Simulation summary

crystal; case; theory; remark; result
gas-phase reaction GeBr4 + H2S → GeBr3(SH) + HBr; -; r²SCAN-D4//PBE0-D3(BJ); not checked against measurements; ΔH(298 K) of reaction 22.9 kJ mol⁻¹
gas-phase reaction Se(NEtMe)2 → Se(NHMe)(NEtMe) + C2H4; -; ωB97M-V//PBE0-D3(BJ); not checked against measurements; "ΔH(298 K) of reaction 80.7 kJ mol⁻¹; ΔGr at 298 K and 1 bar 31 kJ mol⁻¹; ΔGr at 500 K and 1 bar -5 kJ mol⁻¹; ΔGr at 700 K and 1 bar -39 kJ mol⁻¹"
gas-phase abstraction Ru(CH2CHCHCH2)(PhEt) + CH3 → Ru(cyclo[C(CHCH3)CHCHCHCHCH])(CH2CHCHCH2) + CH4; PhEt: ethylbenzene; PW6B95-D3(BJ)//ωB97X-D3(BJ); the same calculation in ωB97M-V missed its lab check on transition metals' reaction enthalpies; molar reaction enthalpy ΔrH at T = 298 K -75.4 kJ mol⁻¹
gas-phase reaction BiH2(NEtMe) → BiH2(NHMe) + C2H4; -; ωB97M-V//PBE0-D3(BJ); not checked against measurements; "ΔH(298 K) of reaction 78.9 kJ mol⁻¹; ΔGr at 298 K and 1 bar 31 kJ mol⁻¹; ΔGr at 500 K and 1 bar -3 kJ mol⁻¹; ΔGr at 700 K and 1 bar -37 kJ mol⁻¹"